Simulation summary

When gaseous SnF3Br (name: bromotrifluorotin) is calculated with binary-encounter-Bethe (BEB) theory on G0W0 levels//ωB97X-D3(BJ) (remark: not checked against measurements), the Maxwellian-averaged ionization rate coefficient at an electron temperature of 2 eV is 7.7e-17 m³/s, the Maxwellian-averaged ionization rate coefficient at an electron temperature of 3 eV is 9.5e-16 m³/s, the Maxwellian-averaged ionization rate coefficient at an electron temperature of 5 eV is 8.4e-15 m³/s and the Maxwellian-averaged ionization rate coefficient at an electron temperature of 10 eV is 5.5e-14 m³/s.
We ran binary-encounter-Bethe (BEB) theory on G0W0 levels//ωB97X-D3(BJ) on gaseous Ni(C2H4)(CO)3 (name: tricarbonyl(ethylene)nickel) (remark: not checked against measurements) and found that its Maxwellian-averaged ionization rate coefficient at an electron temperature of 2 eV is 5.5e-16 m³/s, its Maxwellian-averaged ionization rate coefficient at an electron temperature of 3 eV is 3.5e-15 m³/s, its Maxwellian-averaged ionization rate coefficient at an electron temperature of 5 eV is 2.1e-14 m³/s and its Maxwellian-averaged ionization rate coefficient at an electron temperature of 10 eV is 1.1e-13 m³/s.
When gaseous WCl5(AsH3) (name: (arsine)pentachlorotungsten) is calculated with binary-encounter-Bethe (BEB) theory on G0W0 levels//ωB97X-D3(BJ) (remark: not checked against measurements), the Maxwellian-averaged ionization rate coefficient at an electron temperature of 2 eV is 7.3e-16 m³/s, the Maxwellian-averaged ionization rate coefficient at an electron temperature of 3 eV is 6.2e-15 m³/s, the Maxwellian-averaged ionization rate coefficient at an electron temperature of 5 eV is 4.1e-14 m³/s and the Maxwellian-averaged ionization rate coefficient at an electron temperature of 10 eV is 2.1e-13 m³/s.
We ran binary-encounter-Bethe (BEB) theory on G0W0 levels//ωB97X-D3(BJ) on gaseous MoCl2(PMe3) (name: dichloro(trimethylphosphine)molybdenum) (remark: not checked against measurements) and found that its Maxwellian-averaged ionization rate coefficient at an electron temperature of 2 eV is 1.3e-15 m³/s, its Maxwellian-averaged ionization rate coefficient at an electron temperature of 3 eV is 8.5e-15 m³/s, its Maxwellian-averaged ionization rate coefficient at an electron temperature of 5 eV is 4.7e-14 m³/s and its Maxwellian-averaged ionization rate coefficient at an electron temperature of 10 eV is 2.2e-13 m³/s.
When gaseous WHCl4 (name: tetrachlorohydridotungsten) is calculated with binary-encounter-Bethe (BEB) theory on G0W0 levels//ωB97X-D3(BJ) (remark: not checked against measurements), the Maxwellian-averaged ionization rate coefficient at an electron temperature of 2 eV is 4.4e-16 m³/s, the Maxwellian-averaged ionization rate coefficient at an electron temperature of 3 eV is 3.8e-15 m³/s, the Maxwellian-averaged ionization rate coefficient at an electron temperature of 5 eV is 2.6e-14 m³/s and the Maxwellian-averaged ionization rate coefficient at an electron temperature of 10 eV is 1.4e-13 m³/s.
We ran binary-encounter-Bethe (BEB) theory on G0W0 levels//ωB97X-D3(BJ) on gaseous CHBrI2 (name: bromodiiodomethane) (remark: not checked against measurements) and found that its Maxwellian-averaged ionization rate coefficient at an electron temperature of 2 eV is 8.6e-16 m³/s, its Maxwellian-averaged ionization rate coefficient at an electron temperature of 3 eV is 6.2e-15 m³/s, its Maxwellian-averaged ionization rate coefficient at an electron temperature of 5 eV is 3.5e-14 m³/s and its Maxwellian-averaged ionization rate coefficient at an electron temperature of 10 eV is 1.5e-13 m³/s.
When gaseous HfClBr2 (name: dibromochlorohafnium) is calculated with binary-encounter-Bethe (BEB) theory on G0W0 levels//ωB97X-D3(BJ) (remark: not checked against measurements), the Maxwellian-averaged ionization rate coefficient at an electron temperature of 2 eV is 6.1e-16 m³/s, the Maxwellian-averaged ionization rate coefficient at an electron temperature of 3 eV is 4.6e-15 m³/s, the Maxwellian-averaged ionization rate coefficient at an electron temperature of 5 eV is 2.8e-14 m³/s and the Maxwellian-averaged ionization rate coefficient at an electron temperature of 10 eV is 1.3e-13 m³/s.
We ran binary-encounter-Bethe (BEB) theory on G0W0 levels//ωB97X-D3(BJ) on gaseous CuF (name: copper monofluoride) (remark: not checked against measurements) and found that its Maxwellian-averaged ionization rate coefficient at an electron temperature of 2 eV is 1e-16 m³/s, its Maxwellian-averaged ionization rate coefficient at an electron temperature of 3 eV is 9e-16 m³/s, its Maxwellian-averaged ionization rate coefficient at an electron temperature of 5 eV is 6e-15 m³/s and its Maxwellian-averaged ionization rate coefficient at an electron temperature of 10 eV is 3.1e-14 m³/s.
When gaseous Ga(CH2Ph)Cl2 (name: (benzyl)dichlorogallium) is calculated with binary-encounter-Bethe (BEB) theory on G0W0 levels//ωB97X-D3(BJ) (remark: not checked against measurements), the Maxwellian-averaged ionization rate coefficient at an electron temperature of 2 eV is 7.1e-16 m³/s, the Maxwellian-averaged ionization rate coefficient at an electron temperature of 3 eV is 5.6e-15 m³/s, the Maxwellian-averaged ionization rate coefficient at an electron temperature of 5 eV is 3.6e-14 m³/s and the Maxwellian-averaged ionization rate coefficient at an electron temperature of 10 eV is 1.8e-13 m³/s.
When gaseous MgCl(NHMe) (name: chloro(methylamido)magnesium) is calculated with binary-encounter-Bethe (BEB) theory on G0W0 levels//ωB97X-D3(BJ) (remark: not checked against measurements), the Maxwellian-averaged ionization rate coefficient at an electron temperature of 2 eV is 4.5e-16 m³/s, the Maxwellian-averaged ionization rate coefficient at an electron temperature of 3 eV is 3.3e-15 m³/s, the Maxwellian-averaged ionization rate coefficient at an electron temperature of 5 eV is 2e-14 m³/s and the Maxwellian-averaged ionization rate coefficient at an electron temperature of 10 eV is 9.4e-14 m³/s.
When gaseous GeHI2 (name: diiodogermyl radical) is calculated with binary-encounter-Bethe (BEB) theory on G0W0 levels//ωB97X-D3(BJ) (remark: not checked against measurements), the Maxwellian-averaged ionization rate coefficient at an electron temperature of 2 eV is 9.3e-16 m³/s, the Maxwellian-averaged ionization rate coefficient at an electron temperature of 3 eV is 6.4e-15 m³/s, the Maxwellian-averaged ionization rate coefficient at an electron temperature of 5 eV is 3.5e-14 m³/s and the Maxwellian-averaged ionization rate coefficient at an electron temperature of 10 eV is 1.4e-13 m³/s.
We ran binary-encounter-Bethe (BEB) theory on G0W0 levels//ωB97X-D3(BJ) on gaseous IrHCl (name: chlorohydridoiridium) (remark: not checked against measurements) and found that its Maxwellian-averaged ionization rate coefficient at an electron temperature of 2 eV is 5.2e-16 m³/s, its Maxwellian-averaged ionization rate coefficient at an electron temperature of 3 eV is 3.7e-15 m³/s, its Maxwellian-averaged ionization rate coefficient at an electron temperature of 5 eV is 2.1e-14 m³/s and its Maxwellian-averaged ionization rate coefficient at an electron temperature of 10 eV is 9.3e-14 m³/s.
When gaseous HfCl(NH3) (name: amminechlorohafnium) is calculated with binary-encounter-Bethe (BEB) theory on G0W0 levels//ωB97X-D3(BJ) (remark: not checked against measurements), the Maxwellian-averaged ionization rate coefficient at an electron temperature of 2 eV is 4e-15 m³/s, the Maxwellian-averaged ionization rate coefficient at an electron temperature of 3 eV is 1.5e-14 m³/s, the Maxwellian-averaged ionization rate coefficient at an electron temperature of 5 eV is 5.2e-14 m³/s and the Maxwellian-averaged ionization rate coefficient at an electron temperature of 10 eV is 1.6e-13 m³/s.
When gaseous AsH2Me (name: methylarsine) is calculated with binary-encounter-Bethe (BEB) theory on G0W0 levels//ωB97X-D3(BJ) (remark: not checked against measurements), the Maxwellian-averaged ionization rate coefficient at an electron temperature of 2 eV is 2.7e-16 m³/s, the Maxwellian-averaged ionization rate coefficient at an electron temperature of 3 eV is 2.1e-15 m³/s, the Maxwellian-averaged ionization rate coefficient at an electron temperature of 5 eV is 1.3e-14 m³/s and the Maxwellian-averaged ionization rate coefficient at an electron temperature of 10 eV is 6.5e-14 m³/s.
When gaseous Ti(vinyl)(NMe2)3 (name: tris(dimethylamido)(vinyl)titanium) is calculated with binary-encounter-Bethe (BEB) theory on Hartree-Fock orbitals with an ωB97M-V threshold (remark: not checked against measurements), the Maxwellian-averaged ionization rate coefficient at an electron temperature of 2 eV is 1.1e-15 m³/s, the Maxwellian-averaged ionization rate coefficient at an electron temperature of 3 eV is 7.2e-15 m³/s, the Maxwellian-averaged ionization rate coefficient at an electron temperature of 5 eV is 4.3e-14 m³/s and the Maxwellian-averaged ionization rate coefficient at an electron temperature of 10 eV is 2.2e-13 m³/s.
When gaseous SrO (name: strontium monoxide) is calculated with binary-encounter-Bethe (BEB) theory on Hartree-Fock orbitals with an ωB97M-V threshold (remark: not checked against measurements), the Maxwellian-averaged ionization rate coefficient at an electron temperature of 3 eV is 1e-14 m³/s.
When gaseous Mo(iPrCp) (name: (isopropylcyclopentadienyl)molybdenum) is calculated with binary-encounter-Bethe (BEB) theory on G0W0 levels//ωB97X-D3(BJ) (remark: not checked against measurements), the Maxwellian-averaged ionization rate coefficient at an electron temperature of 2 eV is 2.9e-15 m³/s, the Maxwellian-averaged ionization rate coefficient at an electron temperature of 3 eV is 1.4e-14 m³/s, the Maxwellian-averaged ionization rate coefficient at an electron temperature of 5 eV is 6.1e-14 m³/s and the Maxwellian-averaged ionization rate coefficient at an electron temperature of 10 eV is 2.4e-13 m³/s.
When gaseous ZnO (name: zinc monoxide) is calculated with binary-encounter-Bethe (BEB) theory on G0W0 levels//ωB97X-D3(BJ) (remark: not checked against measurements; spin-contaminated), the Maxwellian-averaged ionization rate coefficient at an electron temperature of 2 eV is 1.8e-16 m³/s, the Maxwellian-averaged ionization rate coefficient at an electron temperature of 3 eV is 1.3e-15 m³/s, the Maxwellian-averaged ionization rate coefficient at an electron temperature of 5 eV is 7.2e-15 m³/s and the Maxwellian-averaged ionization rate coefficient at an electron temperature of 10 eV is 3.4e-14 m³/s.
We ran binary-encounter-Bethe (BEB) theory on G0W0 levels//ωB97X-D3(BJ) on gaseous CH4 (name: methane) (remark: not checked against measurements) and found that its Maxwellian-averaged ionization rate coefficient at an electron temperature of 2 eV is 2.3e-17 m³/s, its Maxwellian-averaged ionization rate coefficient at an electron temperature of 3 eV is 3.3e-16 m³/s, its Maxwellian-averaged ionization rate coefficient at an electron temperature of 5 eV is 3.2e-15 m³/s and its Maxwellian-averaged ionization rate coefficient at an electron temperature of 10 eV is 2.1e-14 m³/s.
We ran binary-encounter-Bethe (BEB) theory on G0W0 levels//ωB97X-D3(BJ) on gaseous S(NH2)2 (name: diamidosulfur) (remark: not checked against measurements) and found that its Maxwellian-averaged ionization rate coefficient at an electron temperature of 2 eV is 4e-16 m³/s, its Maxwellian-averaged ionization rate coefficient at an electron temperature of 3 eV is 2.8e-15 m³/s, its Maxwellian-averaged ionization rate coefficient at an electron temperature of 5 eV is 1.6e-14 m³/s and its Maxwellian-averaged ionization rate coefficient at an electron temperature of 10 eV is 7.2e-14 m³/s.
We ran binary-encounter-Bethe (BEB) theory on G0W0 levels//ωB97X-D3(BJ) on gaseous Ca(allyl)2 (name: bis(allyl)calcium) (remark: not checked against measurements) and found that its Maxwellian-averaged ionization rate coefficient at an electron temperature of 2 eV is 1.6e-15 m³/s, its Maxwellian-averaged ionization rate coefficient at an electron temperature of 3 eV is 8.4e-15 m³/s, its Maxwellian-averaged ionization rate coefficient at an electron temperature of 5 eV is 4e-14 m³/s and its Maxwellian-averaged ionization rate coefficient at an electron temperature of 10 eV is 1.7e-13 m³/s.
We ran binary-encounter-Bethe (BEB) theory on G0W0 levels//ωB97X-D3(BJ) on gaseous Rh(CO)3(NO) (name: tricarbonyl(nitrosyl)rhodium) (remark: not checked against measurements) and found that its Maxwellian-averaged ionization rate coefficient at an electron temperature of 2 eV is 5.8e-16 m³/s, its Maxwellian-averaged ionization rate coefficient at an electron temperature of 3 eV is 3.9e-15 m³/s, its Maxwellian-averaged ionization rate coefficient at an electron temperature of 5 eV is 2.2e-14 m³/s and its Maxwellian-averaged ionization rate coefficient at an electron temperature of 10 eV is 1.1e-13 m³/s.
When gaseous SnH2(OMe2) (name: (dimethyl ether)dihydridotin) is calculated with binary-encounter-Bethe (BEB) theory on G0W0 levels//ωB97X-D3(BJ) (remark: not checked against measurements), the Maxwellian-averaged ionization rate coefficient at an electron temperature of 2 eV is 1e-15 m³/s, the Maxwellian-averaged ionization rate coefficient at an electron temperature of 3 eV is 5.8e-15 m³/s, the Maxwellian-averaged ionization rate coefficient at an electron temperature of 5 eV is 2.8e-14 m³/s and the Maxwellian-averaged ionization rate coefficient at an electron temperature of 10 eV is 1.2e-13 m³/s.
When gaseous RuBr2(CO)4 (name: dibromotetracarbonylruthenium) is calculated with binary-encounter-Bethe (BEB) theory on G0W0 levels//ωB97X-D3(BJ) (remark: not checked against measurements), the Maxwellian-averaged ionization rate coefficient at an electron temperature of 2 eV is 9.8e-16 m³/s, the Maxwellian-averaged ionization rate coefficient at an electron temperature of 3 eV is 6.9e-15 m³/s, the Maxwellian-averaged ionization rate coefficient at an electron temperature of 5 eV is 4e-14 m³/s and the Maxwellian-averaged ionization rate coefficient at an electron temperature of 10 eV is 1.9e-13 m³/s.
When gaseous BMe(OMe) (name: methoxo(methyl)boron) is calculated with binary-encounter-Bethe (BEB) theory on G0W0 levels//ωB97X-D3(BJ) (remark: not checked against measurements), the Maxwellian-averaged ionization rate coefficient at an electron temperature of 2 eV is 3.8e-16 m³/s, the Maxwellian-averaged ionization rate coefficient at an electron temperature of 3 eV is 2.3e-15 m³/s, the Maxwellian-averaged ionization rate coefficient at an electron temperature of 5 eV is 1.3e-14 m³/s and the Maxwellian-averaged ionization rate coefficient at an electron temperature of 10 eV is 6.7e-14 m³/s.
We ran binary-encounter-Bethe (BEB) theory on G0W0 levels//ωB97X-D3(BJ) on gaseous Ru(O2CH) (name: (formato)ruthenium) (remark: not checked against measurements) and found that its Maxwellian-averaged ionization rate coefficient at an electron temperature of 2 eV is 6.6e-16 m³/s, its Maxwellian-averaged ionization rate coefficient at an electron temperature of 3 eV is 4.2e-15 m³/s, its Maxwellian-averaged ionization rate coefficient at an electron temperature of 5 eV is 2.2e-14 m³/s and its Maxwellian-averaged ionization rate coefficient at an electron temperature of 10 eV is 9.7e-14 m³/s.
We ran binary-encounter-Bethe (BEB) theory on G0W0 levels//ωB97X-D3(BJ) on gaseous Hf(MeCp)2Me (name: methylbis(methylcyclopentadienyl)hafnium) (remark: not checked against measurements) and found that its Maxwellian-averaged ionization rate coefficient at an electron temperature of 2 eV is 3.3e-15 m³/s, its Maxwellian-averaged ionization rate coefficient at an electron temperature of 3 eV is 1.6e-14 m³/s, its Maxwellian-averaged ionization rate coefficient at an electron temperature of 5 eV is 7.5e-14 m³/s and its Maxwellian-averaged ionization rate coefficient at an electron temperature of 10 eV is 3.2e-13 m³/s.
We ran binary-encounter-Bethe (BEB) theory on Hartree-Fock orbitals with an ωB97M-V threshold on gaseous Rh(O)H (name: hydridooxorhodium) (remark: not checked against measurements) and found that its Maxwellian-averaged ionization rate coefficient at an electron temperature of 2 eV is 1.7e-16 m³/s.
When gaseous Ta(NtBu)(OH)3 (name: (tert-butylimido)trihydroxotantalum) is calculated with binary-encounter-Bethe (BEB) theory on G0W0 levels//ωB97X-D3(BJ) (remark: not checked against measurements), the Maxwellian-averaged ionization rate coefficient at an electron temperature of 2 eV is 5.6e-16 m³/s, the Maxwellian-averaged ionization rate coefficient at an electron temperature of 3 eV is 4.6e-15 m³/s, the Maxwellian-averaged ionization rate coefficient at an electron temperature of 5 eV is 3.1e-14 m³/s and the Maxwellian-averaged ionization rate coefficient at an electron temperature of 10 eV is 1.7e-13 m³/s.
We ran binary-encounter-Bethe (BEB) theory on G0W0 levels//ωB97X-D3(BJ) on gaseous SiCl2(OEt) (name: dichloro(ethoxo)silicon) (remark: not checked against measurements) and found that its Maxwellian-averaged ionization rate coefficient at an electron temperature of 2 eV is 3.4e-16 m³/s, its Maxwellian-averaged ionization rate coefficient at an electron temperature of 3 eV is 2.9e-15 m³/s, its Maxwellian-averaged ionization rate coefficient at an electron temperature of 5 eV is 2.1e-14 m³/s and its Maxwellian-averaged ionization rate coefficient at an electron temperature of 10 eV is 1.1e-13 m³/s.
We ran binary-encounter-Bethe (BEB) theory on G0W0 levels//ωB97X-D3(BJ) on gaseous GeCl(NH2)3 (name: triaminochlorogermane) (remark: not checked against measurements) and found that its Maxwellian-averaged ionization rate coefficient at an electron temperature of 2 eV is 3.5e-16 m³/s, its Maxwellian-averaged ionization rate coefficient at an electron temperature of 3 eV is 3e-15 m³/s, its Maxwellian-averaged ionization rate coefficient at an electron temperature of 5 eV is 2e-14 m³/s and its Maxwellian-averaged ionization rate coefficient at an electron temperature of 10 eV is 1e-13 m³/s.
We ran binary-encounter-Bethe (BEB) theory on G0W0 levels//ωB97X-D3(BJ) on gaseous MnEt(CO)5 (name: pentacarbonyl(ethyl)manganese) (remark: not checked against measurements) and found that its Maxwellian-averaged ionization rate coefficient at an electron temperature of 2 eV is 5.9e-16 m³/s, its Maxwellian-averaged ionization rate coefficient at an electron temperature of 3 eV is 4.2e-15 m³/s, its Maxwellian-averaged ionization rate coefficient at an electron temperature of 5 eV is 2.7e-14 m³/s and its Maxwellian-averaged ionization rate coefficient at an electron temperature of 10 eV is 1.5e-13 m³/s.